DFT results

| formula | case | method | remark | ionic polarization from formal charges [μC/cm²] |
|---|---|---|---|---|
| rutile-type TiO2 with 1 Sn substituted for Ti per 8 formula units | (001)-oriented film under +2% biaxial strain, space group P1, axes of the ideal rutile cell with a ≤ b | PBEsol | not checked against measurements; functionals disagree on whether it's polar; the cell is polar, so this may be a frozen ferroelectric's response; undoped rutile TiO2 comes out much too soft; includes local shifts around the defects | 5.4 |
| rutile TiO2 with 4 Te for Ti in 8 formula units | one quasi-random cell, stress-free, space group P1, the ideal rutile cell's axes a ≤ b | r2SCAN+rVV10 | not checked against measurements; functionals give different forms of the rutile cell; the cell is polar, so this may be a frozen ferroelectric's response; undoped rutile TiO2 comes out much too soft; includes local shifts around the defects | 30.1 |